Calculated properties

Q: What does PBEsol ΔSCF on r2SCAN+rVV10 geometries give for a Cl atom (in Cl3Ta; bonded to Ta; accepting an H bond from O; Cl-Ta 2.37 Å) of the adsorbed product of the step O-H* + O-TaCl4* → (O)2TaCl3* + HCl (earlier: TaCl5 binds at O-H and loses Cl as HCl) on amorphous SiO2 with 4.1 OH per nm² (coverage 0.69 per nm²) (remark: not checked against measurements; one small patch, and a learned potential made the glass; the surface is metastable, as it has a lower form; the product may have lower forms)?
A: The Cl 2p3/2 core-electron binding-energy shift relative to molecular TaCl5 in the gas phase, Cl bound to Ta, mean over 5 atoms is -1.12 eV.

Q: What does r²SCAN give for a vacancy of Cd next to a vacancy of Te in zinc-blende CdTe in F-43m (charge +2)?
A: The average Bader charge of 2 Te atoms 3.1 Å from the defect center is -0.29 e, the Bader charge of one Te atom 3.3 Å from the defect center is -0.53 e, the average Bader charge of 3 Cd atoms 4.2 Å from the defect center is 0.58 e, the average Bader charge of 4 Cd atoms 4.8 Å from the defect center is 0.58 e, the average Bader charge of 3 Te atoms 4.9 Å from the defect center is -0.58 e and the average Bader charge of 2 Cd atoms 5.3 Å from the defect center is 0.57 e.

Q: What does r²SCAN give for a Ga atom (bonded to 4 O; 3.10 Å from the defect) at an O vacancy (charge +2; the missing O was bonded to 1 Ga and 2 Zn; nearest metals Zn at 1.8 Å, Ga at 1.9 Å, Zn at 2.2 Å, Ga at 3.1 Å and Zn at 3.4 Å) in amorphous gallium-zinc oxide (1:2 Ga:Zn) (remark: not checked against measurements; a learned potential made the glass; includes a lasting rearrangement of the glass; without the cell's charged background, about 0.2 eV higher per unit of positive charge; with the core hole its sign may differ)?
A: The initial-state Ga 1s core-level binding energy shift relative to the Ga average in the defect-free film is 0.29 eV and the Ga 1s BE shift (initial state only, same atom, defective minus pristine) is -0.17 eV.

Q: What does B3LYP-D4/C-PCM give for the fifth intermediate in the aqueous cleavage of the Si-N bond of Si(NH2)2(OH)-NHSiH3 (a cluster model of silicon nitride) by H3PO4 (4 further explicit waters, etchant at 1 mol/L, associative path; at this point: adduct)?
A: The Si(central)–N(leaving) bond length is 1.972 Å.